First-principles data

* orthorhombic Bi$_2$O$_2$S (Pnnm), pressurized to 8 GPa: mBEEF calculated band gap 1.05 eV
* Ir2Si3 (P-3m1), on the lattice of Co2Si3: revTPSS calculated band gap 0.00 eV
* Sc4SnC2Se (P-6m2): optPBE-vdW calculated band gap 0.00 eV
* SrAl2S4 (Cccm), on the lattice of SrAl2Se4: HSE12 calculated band gap 4.75 eV
* monoclinic I$_5$InK$_2$ (C2): r2SCAN+D4 calculated band gap 2.26 eV
* trigonal Mg$_2$Pd$_3$Sb (P$\bar{3}$m1): HSE06 calculated band gap 0.00 eV
* 2H-YCuO2 (P63/mmc), +0.5% biaxial strain in the (0001) plane: GW (G₀W₀@r2SCAN) calculated band gap 3.64 eV; vs experiment: unstrained YCuO2 (phase not stated): optical gap 3.5 eV
* cubic Cu$_3$Ni (Fm$\bar{3}$m): HSE06 calculated band gap 0.00 eV; vs experiment: Cu0.75Ni0.25 (alloy, Fm-3m): band gap 0 eV (metallic, no gap)